- vacuum-separated ZrO2 (110) slab containing 8 cation planes and constructed from the tetragonal structure (space group P42/nmc), indexed on a 3.6 × 3.6 × 5.2 Å cell, in-plane lattice relaxed, with areas as cut, bare: r2SCAN+rVV10 (remark: not checked against measurements; the k-mesh can miss a band edge) electron affinity (from the bulk band edge, mean of both faces) 3.60 eV
- isolated slab with 7 metal-atom layers built from bulk antipolar Pbca Hf0.5Zr0.5O2 in the (210) orientation, indexed on a 10.0 × 5.2 × 5.1 Å cell, Hf and Zr in alternate planes, bare: one-shot HSE06 on r2SCAN+rVV10 orbitals and geometries (remark: not checked against measurements; the k-mesh can miss a band edge) electron affinity (from the bulk band edge, face with the higher vacuum level) 1.48 eV, electron affinity (from the bulk band edge, face with the lower vacuum level) 1.24 eV